Simulation summary

| Crystal | Symmetry | Case | Functional | Migration barrier for interstitial H in all three directions [eV] |
|---|---|---|---|---|
| SrNdAlO4 | I4mm | ion: H, by: interstitial, directions: 3 | r2SCAN (on a learned potential's structures, which DFT didn't relax again where its forces were small, with any size correction from that potential's own relaxations) | 1.067 |